crystal	space group	system	theory	remark	change in relaxed cleavage energy per calcium atom (energy of segregation from the crystal to the cleaved surface, negative means embrittlement) [eV]	relative change in relaxed W_sep vs. the pure crystal [%]
Ru	P63/mmc	cleavage through a sheet of Ca on Ru sites in the (0001) plane, 3.95 Ca per nm² or 1 per 4 primitive cells of the plane, neutral cell, cut between atomic planes 2.13 Å apart	r2SCAN	this method missed its lab check	-3.59	-39.6